At the optB88-vdW level, a Pd substitutional on Ru (Pd_Ru) in Al₂NiRu in #123 (with 12.5% palladium) shows a density of states within about 0.4 eV of the Fermi energy of 0.312 states/eV per atom.
According to r²SCAN, a neutral Sn-on-Na antisite defect (Sn_Na) in NaPSn in #186 (24-atom supercell, referenced to the pure elements) has a ΔE_f of 2.21 eV.
At the PBE+D3(BJ) level, a Sb substitutional on Mo (Sb_Mo) in MoSSe₃W in #156 (1 of 4 replaced) shows a lattice constant a of 3.317 angstrom, a c-axis lattice parameter of 12.50 angstrom, a ⟨d⟩ from the doped site to its 6 NNs of 2.669 angstrom and a change in average atomic volume of 3.561 %.
At the PBE+D3(BJ) level, Mo₂Te₈TiV in #6 shows an E_f of -0.34 eV atom⁻¹.
According to r²SCAN, CGe₈Sn₃ in #6 has a density of states within about 0.4 eV of the Fermi energy of 0.122 states/eV per atom.
At the vdW-DF level, Cl substituting for Br in PbFBr in P4/nmm (1 in 8) shows a computed widest gap in the density of states around E_F of 2.773 eV and a computed HOMO-LUMO gap of 2.773 eV.
According to GGA-PBE, the (11-20) surface of NiAs-type AlAs in P63/mmc (9.4 Å film) has a density of states within about 0.4 eV of the Fermi energy of 0.253 states/eV per atom.
According to GGA-PBEsol, Be₃HgS₂Se₂(112̄0) in #160 (film 9.1 angstroms in thickness) has a computed min. direct gap of 1.477 eV.
At the GGA-PBE level, Cl₁₂Cs₇Pb₂Rb in #155 shows a volume of 39.6 Å³ per atom.
At the vdW-DF-cx level, a sheet of CuSnO2 in P4mm (2 layers) (remark: doubtful) shows a workfunction of 4.70 eV.
According to GGA-PBE, HfO₄Ti(100) in #12 (film 15.1 angstroms in thickness) (remark: doubtful: it includes the strain energy of another functional's geometry) has a surface energy σ of 0.89 J/m².
At the revPBE level, Au substituting for Mg (site 1 of 2) in Mg2AlNbO6 in R3 (12.5% Au) shows a net magnetic moment of the simulation cell (spin only) of 1 Bohr magnetons and a maximum site-projected spin moment of 0.420 Bohr magnetons.
At the PBE+D3 level, Sb at a substitutional site (Sb_Se) in trigonal Se in #154 (1 of 27 replaced) (remark: doubtful) shows a net magnetic moment of the simulation cell (spin only) of 0.000 Bohr magnetons and a maximum site-projected spin moment of 0.000 Bohr magnetons.
According to PBE+D3(BJ), a two-dimensional crystal of HfSe₆Sn₂ in #12 (1L nanosheet) has an E_f of -0.55 eV atom⁻¹.
According to GGA-PBEsol, AlN₂Sc in #8 has a volume of 11.8 Å³ per atom.
At the PBE+D3(BJ) level, HfSe₂Te₂V in #6 shows a volume of 23.9 Å³ per atom.
At the PW91 level, Ni substituting for Zn (site 1 of 2) in MgZn2O3 in P3m1 (12.5% Ni) shows a net magnetic moment of the simulation cell (spin only) of 2.042 Bohr magnetons and a maximum site-projected spin moment of 1.548 Bohr magnetons.
According to r²SCAN, a neutral Ga-on-Pd antisite defect (Ga_Pd) in Ga₃LaPd₂ in #191 (36 atoms/cell) has an average outward movement of the atoms coordinating the defect site of 0.048 angstrom and a maximum host-atom displacement of 0.049 angstrom.
According to PBE+D3(BJ), Ga₂SeTe in #186 has a K_0 of 29 GPa.
At the optB88-vdW level, a Ge substitutional on P (Ge_P) in cristobalite-like BO₄P (1 of 5 replaced) (remark: doubtful: it includes the strain energy of another functional's geometry) shows a substitution energy E_sub of 4.71 eV.
According to r²SCAN, C₃O₈Si in #5 has an E_f of -1.41 eV atom⁻¹.
According to PET-OMat-S (machine-learned potential), Ni₂Pd in #15 has a K_0 of 189 GPa.
At the r²SCAN level, Cd substituting for Al in NiAl2 in P-3m1 (5.56% Cd) shows a density of states within about 0.4 eV of the Fermi energy of 0.412 states/eV per atom.
According to GGA-PBEsol, Ta substituting for Zr in ZrTi2Ga4 in I4/mmm (1 in 4) has a lattice constant a of 6.462 angstrom, a c-axis lattice parameter of 5.367 angstrom, a ⟨d⟩ from the doped site to its 4 NNs of 2.731 angstrom and a change in average atomic volume of -1.183 %.